First-principles data

HSE06 run on Nb2NiSi2 (Immm) finished: computed band gap = 0.00 eV
HSE06 run on cubic Ca3AsBr3 (Pm-3m, no. 221) finished: computed band gap = 2.54 eV
HISS run on LaMgAg2In2 (P-3m1), on the lattice of SrMgAg2In2 finished: computed band gap = 0.00 eV
HSE06 run on monoclinic thallium tin magnesium telluride (Tl2SnMg2Te4) (C2/m, no. 12) finished: computed band gap = 1.09 eV
optB88-vdW+U run on trigonal Sr2CoZnO2Se2 (P3m1, no. 156) (remark: not the ground state) finished: computed band gap = 1.18 eV
GW (G₀W₀@HSE06) run on orthorhombic scandium aluminum nitride (ScAl3N4) (Amm2, no. 38), -1% biaxial strain in the (010) plane finished: computed band gap = 4.56 eV
rSCAN run on cubic sodium copper sulfide (NaCuS) (F-43m, no. 216) finished: computed band gap = 0.55 eV
HISS run on rhombohedral hafnium gallium carbide (Hf2GaC) (R-3m, no. 166), +1.5% uniaxial strain along [11-20] finished: computed band gap = 0.00 eV